First-principles data

| Compound | System | Method | Remark | Result |
|---|---|---|---|---|
| the third transition state in the aqueous cleavage of the Si-Si bond of SiH(OSiH3)(SiH3)-SiH3 (a cluster model of silicon's native oxide) by F⁻ with NH4⁺ | 3 further explicit waters, etchant at 1 mol/L, its parts already together, associative path; at this point: 2 H transfers | B3LYP-D4/C-PCM | - | interatomic distance r(Si-Si) for the bond to the departing group 4.012 Å; magnitude of the imaginary frequency ν‡ 1234 cm^-1 |
| β-Ga2O3 | N-Li pair (N(O)–Li(Ga)), charge +2, spin 1/2, on the Ga site with 4 O at a mean 1.84 Å and the O site with 3 Ga at a mean 1.87 Å, about C1 symmetry, nucleus: Ga with 6 O at 1.91 to 2.17 Å, 3.03 Å from the atom with the most spin | hybrid DFT (HSE06) | the isotropic part lacks core polarization | ⁶⁹Ga isotropic hyperfine coupling 34.9 MHz; anisotropic part (A∥ − a_iso)/2 of the ⁶⁹Ga hyperfine interaction 4.19 MHz |